Calculated properties

InTeS (Cmcm), (010) surface plane, 13.8-Å-thick slab; mBEEF; E_vac − EF: 6.35 eV
CaNi2O5 (Pmmn); r2SCAN; a: 3.633 Å; lattice constant b: 10.40 Å; c-axis lattice parameter: 5.412 Å
Ta2V3Mo (R-3m); r2SCAN; a: 5.096 Å; c-axis lattice parameter: 12.34 Å
Hf4SbAs2P (P-6m2); vdW-DF3-opt1; density of electronic states g(E) within roughly 0.2 eV on either side of the Fermi level: 0.254 states/eV per atom